Computed values

crystal & space group & method & volume [Å³/atom] \\
\hline
Nb$_{4}$AlN$_{3}$ & P6$_{3}$/mmc & MACE-MPA-0 (machine-learned potential) & 12.6 \\